Q: What does HSE06 give for an O vacancy near the interface of amorphous La2O3 on amorphous SiO2 (2.4 Å into the amorphous La2O3 from interface 1, at a site bonded to 3 La) (remark: one site in one model; this method missed its lab check)?
A: The isotropic La-139 hyperfine coupling of the atom with the most spin (charge state -1) is 127.1 MHz.